First-principles data

We ran dielectric-dependent PBE0 on amorphous Al2Zr2O7 on Si (remark: a learned potential made the glass; this method failed its lab check) and found that its calculated insulator gap is 6.334 eV. We ran r2SCAN with HSE06 band edges on the Hf₂Ni/β-Ga₂O₃(100) interface (remark: this method failed its lab check) and found that its electron barrier is 0.02 eV and its hole barrier is 4.17 eV. We ran r2SCAN+rVV10 on cubic GaSb(110) covered by orthorhombic InBr(010) and found that its work of separation is 0.38 J/m², its shortest distance across is 2.60 Å and its interface dipole is -0.57 eV. We ran r2SCAN+rVV10 with HSE06 band edges on Pnnm InS(010) on P-3m1 BaMg2As2(0001) and found that its valence offset (film less substrate) is -0.72 eV and its conduction offset (film less substrate) is -0.40 eV. When monolayer GaS on NbS2 is calculated with r2SCAN+rVV10, the unrelaxed work of separation is 0.255 J/m², the spacing is 3.325 Å, the work function of the contact is 6.263 eV and the change of vacuum level on adding the sheet is -0.317 eV. We ran r2SCAN+rVV10 on cubic La₂O₃(110) covered by cubic GaN(110) and found that its work of separation is 1.29 J/m², its shortest distance across is 1.89 Å and its interface dipole is 2.44 eV. When tetragonal AlInP₂(100) [zincblende (110)] covered by cubic AlAs(110), lattice match 3 is calculated with r2SCAN+rVV10 with dielectric-dependent hybrid r2SCAN band edges (remark: this method missed its lab check), the valence offset (film less substrate) is 0.04 eV and the conduction offset (film less substrate) is -0.09 eV. We ran r2SCAN+rVV10 on Au(111) on TiB(101) (FeB structure) (remark: this method failed its lab check) and found that its work of separation is 2.77 J/m² and its contact angle is 0 degrees. When monoclinic SrNb₂O₆(011) covered by cubic YP(100) is calculated with r2SCAN+rVV10 (remark: this method failed a lab check: work of separation), the work of separation is 0.72 J/m². When Nb3Mg on amorphous SiO2 is calculated with r²SCAN (remark: a learned potential made the glass), the effective work function is 3.327 eV and the work function of the parted electrode is 3.370 eV. We ran r2SCAN with hybrid band edges on amorphous Ge0.9Y0.1O1.95 on GaN (remark: a learned potential made the glass; this method failed a lab check: barrier for electrons) and found that its electron barrier is 0.938 eV. When orthorhombic perovskite BaTiO₃(100) covered by rutile-type RuO₂(110) is calculated with r2SCAN+rVV10 (remark: this method failed a lab check: work of separation), the work of separation is 1.71 J/m². We ran r2SCAN with HSE06 band edges on the MgIr₂/α-Ga₂O₃(0001) interface (remark: this method failed its lab check) and found that its electron barrier is 0.38 eV and its hole barrier is 4.24 eV. We ran r2SCAN+rVV10 on cubic SrTiO₃(110) covered by pyrochlore-type La₂Zr₂O₇(110) and found that its work of separation is 1.00 J/m², its shortest distance across is 1.97 Å and its interface dipole is -0.61 eV. When monoclinic Zn₃Mo₂O₉(102̄) covered by cubic LaPb₃(100) is calculated with r2SCAN+rVV10, the shortest distance across is 2.29 Å and the interface dipole is -1.01 eV. When a film of a-Sn₀.₉Ta₀.₁O₂.₀₅ on GaN is calculated with r2SCAN with hybrid band edges (remark: a learned potential made the glass; this method failed a lab check: barrier for electrons), the electron barrier is -0.83 eV. We ran r2SCAN+rVV10 on I4/mmm Y2BiO2(101) on Pnma Ni2Si(100) and found that its work of separation is 1.86 J/m², its shortest distance across is 1.98 Å and its contact potential is -1.14 eV. We ran r2SCAN with HSE06 band edges on a-ZrO₂ covered by Nb₃W (remark: a learned potential made the glass; doubtful) and found that its hole barrier is 3.971 eV. We ran r²SCAN on the RhO₂/GaP(110) interface and found that its interface energy is -3.24 J/m². When the GaSb–In₀.₈₇₅Ga₀.₁₂₅As₀.₅Sb₀.₅ heterointerface on GaSb(001) is calculated with HSE06+SOC, the electron barrier from the first layer into the second is -0.589 eV, the hole barrier from the first layer into the second is 0.122 eV, the calculated first layer's gap is 0.589 eV and the calculated second layer's gap is 0.122 eV. We ran r²SCAN on the Pd/3C-SiC(001) interface and found that its interface energy is -0.16 J/m². We ran r²SCAN on ScPd3 on c-BN(001) and found that its interface energy is 3.64 J/m². We ran HSE06+SOC on the InGaAs (In fraction 0.75)–Al₀.₇₅Ga₀.₂₅As₀.₈₁₂₅Sb₀.₁₈₇₅ heterointerface on InP(001) and found that its electron barrier from the first layer into the second is 0.887 eV, its hole barrier from the first layer into the second is 0.156 eV, its calculated first layer's gap is 0.448 eV and its calculated second layer's gap is 1.491 eV. When 3C-Ag(111) covered by rhombohedral YOF(011̄2) is calculated with r2SCAN+rVV10 (remark: this method missed its lab check), the static permittivity of the film along the normal is 12.0.